According to RPBE, Rh3AuZn4 (Pmmm) (remark: −0.62 eV on another face) has an adsorption energy of H less that of OH by RPBE of -0.87 eV.

At the RPBE level, CuGePSe (R3m) shows an adsorption energy of H less that of OH by RPBE of -0.46 eV.